Calculations on Mg replacing Ge in zinc-blende Ge<sub>0.5</sub>Si<sub>0.5</sub> (ordered structure, neutral charge state, 2 unpaired electrons) with HSE06 (partly with r²SCAN force constants) + T-matrix and Boltzmann transport (remark: the same calculation in r2SCAN missed its lab check; leaves out scattering by the defect's spin or reorientation; the change in the bonds probably reaches beyond the atoms calculated; rough, as its electronic state depends on the k-points; the real, disordered material conducts heat much less well) yield a defect density threshold for 10% suppression of κ<sub>ph</sub> at room temperature of 2.5e+18 cm⁻³ and a defect density threshold for 50% suppression of κ<sub>ph</sub> at room temperature of 3.8e+19 cm⁻³.
Calculations on the reaction Si-F + HBr → Si-Br + HF of one molecule with one Si-F bond in fluorosilicate glass (SiOF) with 7% F (modelled as Si36F8O68) (at one 1.58 Å bond picked for a low transition state, with the attacked Si bonded to 1 F and 3 O, and the leaving F to 1 Si, at the transition state) with r²SCAN+rVV10 (remark: the glass is a bond-switching model) yield an imaginary normal-mode frequency with the remainder of the glass matrix immobilized of 243 cm^-1, a r(Si_attacked–F_leaving) of 1.86 Å, a distance of the molecule's bromine atom from the attacked silicon atom of 2.59 Å, a distance of the transferred hydrogen atom from the molecule's bromine atom of 1.76 Å and a d(F_leaving–H_transferred) of 1.10 Å.